Within HSEsol, Nb on Hf's site next to Y on Hf's site in monoclinic HfO2 (P21/c) (in its lowest form at each charge) (remark: not checked against measurements) is found to have a transition level above valence band (+1/0) of 0.25 eV, a pressure coefficient of the transition level's height above the valence band (+1/0) of 7 meV/GPa and a pressure coefficient of the transition level's depth below the conduction band (+1/0) of 4 meV/GPa.